1. CeIr2Si2 (space group I4/mmm): DFT (r2SCAN) plasma frequency 1.76 eV, rms Fermi velocity 1.92 ×10⁵ m/s, resistivity times mean free path 33.6 ×10⁻¹⁶ Ω m², lowest plasma frequency 1.70 eV, highest plasma frequency 1.79 eV, resistivity times mean free path along best axis 31.2 ×10⁻¹⁶ Ω m²
2. Sc2Pt2Sn (space group P4/mbm): DFT (r2SCAN) plasma frequency 4.69 eV, rms Fermi velocity 5.41 ×10⁵ m/s, resistivity times mean free path 13.9 ×10⁻¹⁶ Ω m², lowest plasma frequency 3.57 eV, highest plasma frequency 6.37 eV, resistivity times mean free path along best axis 9.06 ×10⁻¹⁶ Ω m²
3. SrNi3Zn2 (space group P6/mmm): DFT (r2SCAN) plasma frequency 4.56 eV, rms Fermi velocity 5.04 ×10⁵ m/s, resistivity times mean free path 13.0 ×10⁻¹⁶ Ω m², lowest plasma frequency 3.07 eV, highest plasma frequency 6.59 eV, resistivity times mean free path along best axis 7.36 ×10⁻¹⁶ Ω m²
4. Li4Yb(BO3)2 (space group Pnnm): DFT (r2SCAN) plasma frequency 0.66 eV, rms Fermi velocity 1.34 ×10⁵ m/s, resistivity times mean free path 326 ×10⁻¹⁶ Ω m², lowest plasma frequency 0.59 eV, highest plasma frequency 0.78 eV, resistivity times mean free path along best axis 246 ×10⁻¹⁶ Ω m²
5. Y4Ni3Pt (space group Pm): DFT (r2SCAN) plasma frequency 3.47 eV, rms Fermi velocity 3.63 ×10⁵ m/s, resistivity times mean free path 16.0 ×10⁻¹⁶ Ω m², lowest plasma frequency 2.63 eV, highest plasma frequency 3.95 eV, resistivity times mean free path along best axis 12.8 ×10⁻¹⁶ Ω m²
6. RbMn2Ti2O7 (space group Imm2): r2SCAN+U plasma frequency 1.51 eV, rms Fermi velocity 3.61 ×10⁵ m/s, resistivity times mean free path 78.2 ×10⁻¹⁶ Ω m², lowest plasma frequency 0.04 eV, highest plasma frequency 2.61 eV, resistivity times mean free path along best axis 26.1 ×10⁻¹⁶ Ω m²
7. La2CoCu (space group Amm2): DFT (r2SCAN) plasma frequency 1.99 eV, rms Fermi velocity 2.29 ×10⁵ m/s, resistivity times mean free path 30.3 ×10⁻¹⁶ Ω m², lowest plasma frequency 1.67 eV, highest plasma frequency 2.42 eV, resistivity times mean free path along best axis 21.6 ×10⁻¹⁶ Ω m²
8. FeIrSi (space group Pnma): DFT (r2SCAN) plasma frequency 3.78 eV, rms Fermi velocity 3.43 ×10⁵ m/s, resistivity times mean free path 14.2 ×10⁻¹⁶ Ω m², lowest plasma frequency 3.53 eV, highest plasma frequency 4.12 eV, resistivity times mean free path along best axis 11.4 ×10⁻¹⁶ Ω m²
9. Ca2Pt2ZnAl (space group Ibam): DFT (r2SCAN) plasma frequency 4.38 eV, rms Fermi velocity 6.08 ×10⁵ m/s, resistivity times mean free path 16.8 ×10⁻¹⁶ Ω m², lowest plasma frequency 2.28 eV, highest plasma frequency 5.20 eV, resistivity times mean free path along best axis 12.2 ×10⁻¹⁶ Ω m²
10. CaY2Pd4Ga2 (space group C2/m): DFT (r2SCAN) plasma frequency 3.84 eV, rms Fermi velocity 4.81 ×10⁵ m/s, resistivity times mean free path 17.5 ×10⁻¹⁶ Ω m², lowest plasma frequency 2.78 eV, highest plasma frequency 4.96 eV, resistivity times mean free path along best axis 11.8 ×10⁻¹⁶ Ω m²
11. Ag3ZnGa (space group C2/m): DFT (r2SCAN) plasma frequency 5.93 eV, rms Fermi velocity 9.23 ×10⁵ m/s, resistivity times mean free path 13.7 ×10⁻¹⁶ Ω m², lowest plasma frequency 5.57 eV, highest plasma frequency 6.50 eV, resistivity times mean free path along best axis 11.6 ×10⁻¹⁶ Ω m²
12. PrRhZn (space group Pnma): DFT (r2SCAN) plasma frequency 2.92 eV, rms Fermi velocity 3.76 ×10⁵ m/s, resistivity times mean free path 23.6 ×10⁻¹⁶ Ω m², lowest plasma frequency 2.22 eV, highest plasma frequency 3.68 eV, resistivity times mean free path along best axis 14.9 ×10⁻¹⁶ Ω m²